DFT results

formula & symmetry & case & functional & remark & result \\
\hline
chromium(II) telluride (CrTe) & - & (101̄0) slab, roughly 10 Å in thickness, outermost Te sites occupied by Se & r2SCAN+rVV10 & - & density of states within about 0.2 eV of the Fermi level 0.329 states/eV per atom; spin polarisation near the Fermi level 92.68 %; largest spin moment on one atom 3.941 μB \\
(100)-oriented Re₃Ir surface & No. 139 & 7.7 Å thick & PBE & - & density of states within about 0.2 eV of the Fermi level 1.008 states/eV per atom \\
PtCrSb2 & P-3m1 & (10-10) surface, 14.3 Å film & PBE & - & density of states within about 0.2 eV of the Fermi level 0.456 states/eV per atom; spin polarisation near the Fermi level 15.60 %; largest spin moment on one atom 3.737 μB \\
Bi2Te3-type diindium tritelluride & - & - & LDA & - & density of states within about 0.2 eV of the Fermi level 0.295 states/eV per atom \\
(010)-oriented ZrTiSi₂ surface & No. 26 & 15.5 Å thick & LDA & - & density of states within about 0.2 eV of the Fermi level 0.653 states/eV per atom \\
CdI2-type platinum(IV) selenide & - & 2D sheet, 4 ML & PBEsol & doubtful & density of states within about 0.2 eV of the Fermi level 0.201 states/eV per atom \\
(010)-oriented HfNiGeSi surface & No. 11 & 5.5 Å thick & LDA & - & density of states within about 0.2 eV of the Fermi level 0.704 states/eV per atom \\
Fe3Si & Fm-3m & (110) surface, 3.9 Å film & LDA & - & density of states within about 0.2 eV of the Fermi level 1.189 states/eV per atom; spin polarisation near the Fermi level -32.17 %; largest spin moment on one atom 2.516 μB \\
Sr2AuC & - & (001) film, about 10 Å thick & PBE & - & density of states within about 0.2 eV of the Fermi level 0.935 states/eV per atom \\
Zr₂Ag & No. 139 & - & optB88-vdW & - & density of states within about 0.2 eV of the Fermi level 0.655 states/eV per atom; mean Fermi velocity 4.088 10⁵ m/s \\
Co2NiSi6 & Immm & (100) surface, 7.6 Å film & r2SCAN & - & density of states within about 0.2 eV of the Fermi level 0.500 states/eV per atom \\
(100)-oriented AlCu surface & No. 12 & 7.6 Å thick & PBEsol & - & density of states within about 0.2 eV of the Fermi level 0.428 states/eV per atom \\
Cr3Si & Fm-3m & - & vdW-DF-cx & - & density of states within about 0.2 eV of the Fermi level 0.900 states/eV per atom; mean Fermi velocity 2.954 10⁵ m/s; spin polarisation near the Fermi level -2.41 %; largest spin moment on one atom 0.455 μB \\
(111)-oriented L12 Ag₃In surface & - & 12.2 Å thick & PBE & - & density of states within about 0.2 eV of the Fermi level 0.369 states/eV per atom \\
Ta₂GaC MAX phase & No. 194 & - & PBEsol & - & density of states within about 0.2 eV of the Fermi level 0.378 states/eV per atom \\
NbPS & No. 71 & - & PBE & - & density of states within about 0.2 eV of the Fermi level 0.612 states/eV per atom \\